Formula, Symmetry, Functional, Remark, Enthalpy of formation [eV atom⁻¹]
Pt4S3Se3Te2, Cm, DFT-LDA, doubtful: it includes the strain energy of another functional's geometry, -0.37
tetragonal Ag-Cu-Sn compound AgCuSn, "I4/mmm, No. 139", r2SCAN meta-GGA, -, 0.09
trigonal magnesium tantalum sulfide (Mg₂TaS₃), "P3̄m1, No. 164", rSCAN, doubtful: it includes the strain energy of another functional's geometry, -1.20
Ti2CoPd2Si4, P-3m1, r²SCAN+rVV10, -, -0.44
monoclinic strontium calcium rhodium sulfide (Sr₂CaRhS₆), "P2₁/c, No. 14", SCAN+rVV10, doubtful: it includes the strain energy of another functional's geometry, -1.50
IrAuCd2In2, P4/mmm, r2SCAN meta-GGA, -, -0.16
Sr2CuNi3P4, P-4m2, HSE06 hybrid DFT, doubtful: it includes the strain energy of another functional's geometry, -0.73
Fe2PtAu3Ir2, Pmmm, optB88-vdW, doubtful: it includes the strain energy of another functional's geometry, 0.23